Calculated properties

r2SCAN+rVV10 gives triclinic Cs2O2Pb in P-1 a mean onsite force constant of the cesium atoms of 40 N/m, a mean onsite force constant of the lead atoms of 204 N/m and a mean onsite force constant of the oxygen atoms of 100 N/m.
r2SCAN+rVV10 gives tetragonal C8H4CuN4NiS4 in P4_2/mmc a mean onsite force constant of the copper atoms of 178 N/m, a mean onsite force constant of the nickel atoms of 262 N/m, a mean onsite force constant of the carbon atoms of 726 N/m, a mean onsite force constant of the nitrogen atoms of 607 N/m, a mean onsite force constant of the hydrogen atoms of 234 N/m and a mean onsite force constant of the sulfur atoms of 244 N/m.